Calculated properties

- HfTiSi4 (space group Amm2), (010) surface, 5.4 Å film: r2SCAN meta-GGA DOS within ~0.2 eV of E<sub>F</sub> 0.777 states/eV per atom
- Sn<sub>2</sub>HgAu<sub>9</sub> (100) (space group C2), 13.1 Å film: DFT (PBE) average nearest-neighbour interatomic distance 2.827 angstrom, distance between the top and bottom atomic planes of the slab 12.46 angstrom, minimum interatomic distance 2.666 angstrom
- TiGeSi (space group P2), Sc incorporated on the Ti sublattice (Sc<sub>Ti</sub>) (next to 5 Ge, 5 Si and 4 Ti), 8.33% Sc: DFT (PBE) a 4.944 angstrom, cell length b 8.502 angstrom, cell length c 5.024 angstrom, average distance from the dopant site to its 14 nearest neighbors 2.937 angstrom, ΔV/V (per-atom volumes) 1.224 %
- Na2ThF6 (space group P-62m): PET-MAD-S 1.6 (machine-learned potential) volume 13 A^3/atom